First-principles data

| Compound | Space group | Case | Theory | Remark | Result |
|---|---|---|---|---|---|
| TlInAsBr | Fmmm, #69 | -2% (100) biaxial strain | rVV10 | doubtful: it includes the strain energy of another functional's geometry | E_strain 13.28 meV per atom |
| SnSi2Ge3 | I-4m2 | -0.75% biaxial strain in the (001) plane | PET-OMat-S (machine-learned potential) | - | E_strain 0.894 meV per atom; mean in-plane stress σ_∥ (positive = tensile) -0.790 GPa |
| Sn3Si3C4Ge2 | Cm, #8 | +3% (001) biaxial strain, out-of-plane dimension fixed | PET-OMAD-S (machine-learned potential) | - | E_strain 23.11 meV per atom; mean in-plane stress σ_∥ (positive = tensile) 7.106 GPa |
| 8H-ZnS | - | -1% strain applied along the [0001] axis | DFT (r2SCAN) | - | E_strain 0.868 meV per atom; tension-positive uniaxial stress -1.336 GPa |
| Zn2SeTe | P-4m2, #115 | -1% strain applied along the [110] axis | Stillinger-Weber (force field) | - | E_strain 0.553 meV per atom; tension-positive uniaxial stress -0.677 GPa |
| Nb6WC2N5 | P3m1, #156 | +1.5% (0001) biaxial strain, out-of-plane dimension fixed | DFT (PBEsol) | doubtful | E_strain 11.26 meV per atom |
| Cu4Zn4AsP3 | P-43m, #215 | +3% (001) biaxial strain | DFT (PBE) | doubtful | E_strain 6.703 meV per atom |
| C | Fd-3m, #227 | +1.5% (111) biaxial strain, out-of-plane dimension fixed | DFT (PBE) | - | E_strain 9.346 meV per atom; mean in-plane stress σ_∥ (positive = tensile) 17.34 GPa |
| monoclinic Cu6Sn5 | - | +3% (001) biaxial strain, out-of-plane dimension fixed | DFT (r2SCAN) | doubtful | E_strain 20.13 meV per atom |
| gamma-TeO2 | P212121, #19 | +1.5% (001) biaxial strain, out-of-plane dimension fixed | DFT (PBE) | - | E_strain 0.426 meV per atom; mean in-plane stress σ_∥ (positive = tensile) 0.565 GPa |
| TiTaAl4 | Amm2, #38 | -2% (010) biaxial strain | PET-OMAD-S (machine-learned potential) | - | E_strain 8.634 meV per atom; mean in-plane stress σ_∥ (positive = tensile) -4.229 GPa |
| CsAu3O2 | P-3m1, #164 | -2.25% (10-10) biaxial strain, out-of-plane dimension fixed | PET-MAD-S 1.6 (machine-learned potential) | doubtful: it relaxed to a cell whose proportions differ from the given one's by over 8% | E_strain 2.652 meV per atom; mean in-plane stress σ_∥ (positive = tensile) -0.857 GPa |
| Sc6InN7 | R-3m, #166 | +4.5% (0001) biaxial strain | PET-MAD-S 1.6 (machine-learned potential) | - | E_strain 60.96 meV per atom; mean in-plane stress σ_∥ (positive = tensile) 17.49 GPa |
| NiAs-type FeO | - | +4.5% strain applied along the [11-20] axis | PET-OMat-S (machine-learned potential) | doubtful: it relaxed to a cell whose proportions differ from the given one's by over 8% | E_strain 5.681 meV per atom; tension-positive uniaxial stress 6.591 GPa |
| In3PAs2 | I-4m2 | +3% biaxial strain in the (001) plane | GFN1-xTB (tight binding) | - | E_strain 8.008 meV per atom; mean in-plane stress σ_∥ (positive = tensile) 1.545 GPa |
| CoNiSb6 | C2/m, #12 | +1% (001) biaxial strain | DFT (PBEsol) | - | E_strain 2.508 meV per atom; mean in-plane stress σ_∥ (positive = tensile) 1.544 GPa |
| chalcopyrite CuGaSe2 | - | +1% strain applied along the [110] axis | revPBE+D3(BJ) | - | E_strain 0.444 meV per atom; tension-positive uniaxial stress 0.805 GPa |
| HfO2 | P42/nmc | +1.6% uniaxial strain along [100] | DFT (r2SCAN) | - | E_strain 2.064 meV per atom; tension-positive uniaxial stress 3.722 GPa |
| CdHgTe2 | P-4m2, #115 | +1% strain applied along the [100] axis | DFT (PBEsol) | - | E_strain 0.341 meV per atom; tension-positive uniaxial stress 0.367 GPa |
| MgZnO2 | Cm, #8 | -1.2% strain applied along the [010] axis | DFT (r2SCAN) | - | E_strain 0.728 meV per atom; tension-positive uniaxial stress -1.572 GPa |
| high tridymite (SiO2) | - | +1.2% (0001) biaxial strain | DFT (PBEsol) | - | E_strain 4.065 meV per atom; mean in-plane stress σ_∥ (positive = tensile) 3.340 GPa |
| InGaO3 | R3c, #161 | +3.6% shear deformation between [1-100] and [11-20] | PET-OMAD-S (machine-learned potential) | - | E_strain 3.623 meV per atom; shearing stress 2.889 GPa |
| In2GaBi3 | C222, #21 | +1.6% (100) biaxial strain, out-of-plane dimension fixed | DFT (PBEsol) | doubtful | E_strain 4.223 meV per atom |
| CoNiGeSi | Pmc21 | -1.5% uniaxial strain along [100] | MACE-MPA-0 (machine-learned potential) | - | E_strain 0.615 meV per atom; tension-positive uniaxial stress -1.038 GPa |